Simulation summary

We ran r2SCAN on Sr2Rh3IrGe4 (P-4m2) and found that its magnitude of e²qQ/h at the Ir site is 74.4 MHz and its highest Ir NQR frequency is 37.2 MHz.
We ran r2SCAN on SrAuSn (C2/m) and found that its magnitude of e²qQ/h at the Au site is 219 MHz and its highest Au NQR frequency is 111 MHz.
We ran r²SCAN+rVV10 with HSE06 band edges on H vacancy in Hf(HPO4)2·H2O (P21/c) (site 4e at 0.33 0.77 0.33) and found that its (0/-) defect level above the top of the valence band is 2.34 eV and its (0/-) defect level below the bottom of the conduction band is 5.34 eV.
When Mn6AlGe (P4/mmm) is calculated with r2SCAN, the current spin polarization is -53 %.
When oxygen-site fluorine (F_O) in HfNb3O6 (R-3) (Wyckoff position 18f (0.08, 0.5, 0.83), at the chemical potential limit most favorable to the defect) is calculated with r²SCAN with HSE06 band edges, the formation energy (charge +1, Fermi level at VBM) is -0.15 eV.
We ran r²SCAN+rVV10 on Sr6PdN (C2/m) and found that its density of states at the Fermi energy is 0.57 per eV per atom and its γ_band is 10.80 mJ/(mol K²).
When GaCrSbO6 (P42nm) is calculated with r²SCAN with spin–orbit coupling, the chromium orbital moment m_orb for S ∥ a is -0.029 μ_B.
We ran r²SCAN with spin–orbit coupling on MnCo3 (Pmmn) and found that its manganese orbital moment m_orb for S ∥ a is 0.015 μ_B and its orbital moment of Mn for c-axis magnetisation is 0.011 μ_B.